Computed values

With r2SCAN, we obtain for HfNbF6 in Fm-3m a ΔEf of -3.16 eV/atom. With MACE-MPA-0 (machine-learned potential), we obtain for Ag3SbTe4 in C2/m a ΔEf of -0.08 eV/atom.